DFT results

the reaction ZrCl4* + AlCl3* → AlCl4* + ZrCl3* on Al-terminated D023-ZrAl3(110) by harmonic transition-state theory on RPBE//rev-vdW-DF2 (remark: a much lower path may exist; further bonds break past the saddle) -> log10 of the forward rate constant in s⁻¹ (200 °C, per site at unit coverages) -10.8, log10 of the forward rate constant in s⁻¹ (300 °C, per site at unit coverages) -6.7, log10 of the forward rate constant in s⁻¹ (400 °C, per site at unit coverages) -3.9, log10 of the backward rate constant in s⁻¹ (300 °C, per site at unit coverages) 1.0
aqueous conversion of [Ce(C3H2O4)2(H2O)4] (square antiprismatic, singlet, ligand bound by 4 carboxyl O) to [Ce(C3H2O4)2(H2O)5] (tricapped trigonal prismatic, singlet, ligand bound by 4 carboxyl O), balanced by liquid water; ligand, in any protonation state: malonate by LC-ωPBE-D3(BJ)/SMD//B3LYP-D4 with no outer waters (remark: not checked against measurements) -> standard Gibbs energy change at 25 °C 23.1 kJ/mol